a-HfO2 with 6.7 F/nm², reaction Ru(tmm)(CO)3 → Ru(tmm)(CO)2* + CO (Ru(tmm)(CO)3 = tricarbonyl(trimethylenemethane)ruthenium) at a full inhibitor layer of butanethiol (bound by BuSH + F* → C4H9S* + HF; 4.2 per nm²), less one molecule per cell,, 1.19 nm² cell; r²SCAN+rVV10 (remark: not checked against measurements; one patch of a glass that a learned potential made; the slab has a lower form); transition-state energy (relative to the separated reactants) 1.14 eV; activation barrier (from the adsorbed state) 1.92 eV; shift of the transition-state energy by the inhibitor (inhibited less uninhibited surface, each at its best site) 0.51 eV; reaction energy (from the separated reactants to the adsorbed products) 0.96 eV; reaction energy (from the separated reactants to the separated products) 0.97 eV
bare Cu(111), Mo(C6H6)2 adsorbed, 0.88 nm² cell, gas at 10 Pa; transition-state theory on optB88-vdW//r²SCAN+rVV10 (remark: not checked against measurements; a structure isn't fully relaxed); log10 of the equilibrium fractional coverage by the intact molecule, ignoring reactions (250 °C) -2.5
bare Ru(0001) slab, reaction Ir(MeCp)(chd) → C12H14Ir* + H* (by C-H scission; Ir(MeCp)(chd) = (1,3-cyclohexadiene)(methylcyclopentadienyl)iridium), 1.01 nm² cell; r²SCAN+rVV10 (remark: this method missed its lab check on barriers; a higher saddle may lie on the way; crowded by its periodic images); transition-state energy (relative to the separated reactants) -2.59 eV
bare TiN(100), reaction MoO2Cl2 → MoO2Cl2* (between the inhibitors) at a full inhibitor layer of 2,2,6,6-tetramethyl-3,5-heptanedione (enol) (bound by Hthd → C11H19O2* + ½ H2; 1.7 per nm²), 1.78 nm² cell, gas at 10 Pa; transition-state theory on rev-vdW-DF2//r²SCAN+rVV10 (remark: not checked against measurements; from a constrained structure, not a true saddle; its electronic state is in doubt; the adsorbed precursor is ionized, so this holds only at about one per cell; the top may be a constrained point on the way into the layer; with estimated vibrations); log10 of the rate constant of the reaction from the adsorbed state in s⁻¹ (400 °C) 10.0
a-SiO2 with 4.1 F/nm², reaction F* + Hf(MeCp)2Me(OMe) → OMe* + Hf(MeCp)2MeF (Hf(MeCp)2Me(OMe) = methoxo(methyl)bis(methylcyclopentadienyl)hafnium), 1.45 nm² cell, gas at 10 Pa; transition-state theory on HSE06-D3(BJ)//r²SCAN+rVV10 (remark: r2SCAN+rVV10 missed its lab check on sticking probabilities; a higher saddle may lie on the way; an unconfirmed saddle; from a constrained structure, not a true saddle; one patch of a glass that a learned potential made; the adsorbed molecule has a nearly broken bond; the slab has a lower form); log10 of the net rate per site in s⁻¹, ignoring competing reactions (150 °C) -3.9; log10 of the net rate per site in s⁻¹, ignoring competing reactions (250 °C) -4.0; log10 of the net rate per site in s⁻¹, ignoring competing reactions (350 °C) -4.1; log10 of the net rate per site in s⁻¹, ignoring competing reactions (450 °C) -4.2
W(110), with half a layer of O in threefold hollows (2×1), reaction MoCl5 → MoCl4* + Cl* at a full inhibitor layer of aniline (bound by aniline → C6H6N* + ½ H2; 3.5 per nm²), less one molecule per cell,, 1.70 nm² cell; rev-vdW-DF2//r²SCAN+rVV10 (remark: not checked against measurements; an unconfirmed saddle; its electronic state is in doubt); transition-state energy (relative to the separated reactants) -1.53 eV; activation barrier (from the adsorbed state) 0.39 eV
amorphous Al2O3 surface with an OH density of 7.2 nm⁻², reaction SiH3Cl → SiH3* + Cl* (with one of the surface's OH pulled off it and onto the Si in the product's settled form, so that the unit has no bond to the surface), 1.11 nm² cell, gas at 10 Pa; transition-state theory on rev-vdW-DF2//r²SCAN+rVV10 (remark: this method missed its lab check on sticking probabilities; a lower path may exist; a product has no bond to the surface, and might desorb; includes a surface proton's move; one patch of a glass that a learned potential made; the product can fall back, so it assumes a further step that takes 1 s; the slab has a lower form; with estimated vibrations); log10 of the net rate per site in s⁻¹, ignoring competing reactions (150 °C) -5.4; log10 of the net rate per site in s⁻¹, ignoring competing reactions (250 °C) -5.2; log10 of the net rate per site in s⁻¹, ignoring competing reactions (350 °C) -6.5; log10 of the net rate per site in s⁻¹, ignoring competing reactions (450 °C) -7.5